DFT results

With rev-vdW-DF2, we obtain for an ordered monolayer of the alcohol C8H18O (R-OH → RO* + ½ H2, R = octyl) on bare Cu(111) (3.64 molecules per nm², 1 per cell) (remark: this kind of calculation missed its lab check) a monolayer thickness d between the uppermost atoms of the uncoated substrate and of the molecules, neglecting H of 8.4 angstrom.